Simulation summary

[r2SCAN] amorphous gallium zinc oxide with an atomic Ga:Zn ratio of 2:1, O atom (bonded to 3 Ga; 3.32 Å from the defect) at an O vacancy holding one H (charge -1; as H on metal; the missing O was bonded to 3 Ga; nearest metals Ga at 1.5 Å, Ga at 2.0 Å, Zn at 2.7 Å, Ga at 2.8 Å and Zn at 3.4 Å) (remark: such values missed their lab check; a learned potential made the glass; metals trap two of the electrons): quadrupole coupling C_Q of ¹⁷O = 3.76 MHz, field-gradient asymmetry η = 0.11